Computed values

Q: What does PBEsol give for a kink in the close-packed type-B ledge, whose riser is a triangular microfacet, on the (111) surface of cubic Ni in Fm-3m (unreconstructed, from vicinal (9 11 5), kink spacing 6.1 Å, terrace width 7.1 Å, averaged over Ni atoms with coordination number 11 (cutoff 2.94 Å))?
A: The outward displacement from the bulk position normal to the vicinal surface is 0.04 angstrom, the average change from bulk in the lengths of bonds to neighboring atoms is -0.2 %, the occupied d-band center relative to the Fermi level is -2.03 eV and the atomic magnetic moment is 0.64 μ_B.